| formula | symmetry | functional | elastic shear modulus [GPa] | elastic modulus [GPa] |
|---|---|---|---|---|
| Hf₉C₂N₈ | P1̄ | r²SCAN | 179 | 433 |
| CaMnTeO₆ | P312 | r2SCAN+U | 61 | 156 |
| Ru₂TaIn | Fm3̄m | r²SCAN | 124 | 318 |
| CaLa2PdO6 | P21/c | r²SCAN | 61 | 160 |
| Zr₅Cd₂B₈ | P3̄m1 | r²SCAN | 97 | 243 |
| Y6Ti17O43 | F-43m | r²SCAN | 66 | 175 |
| K₂Ti₅N₇ | R3̄m | r²SCAN | 109 | 271 |
| pyrochlore Y2Ti2O7 | Fd-3m | r2SCAN+U | 111 | 282 |
| Ho₂ScNi₂ | R3̄ | r²SCAN | 9 | 25 |
| In₂GaAlP₄ | Pc | r2SCAN+rVV10 | 42 | 108 |
| LiIrGaAl | F-43m | r²SCAN | 54 | 145 |
| Ni₂Pd₄Zn₅Sb₂ | R3̄m | r²SCAN | 28 | 71 |
| RhBi₃ | Pnma | r2SCAN+rVV10 | 18 | 48 |
| HfZr₂CTe | Cmcm | r²SCAN | 76 | 191 |
| Fe₂SiB₂ | P4/mbm | r²SCAN | 123 | 318 |
| AgMgGaTe₃ | Cm | r2SCAN+rVV10 | 14 | 38 |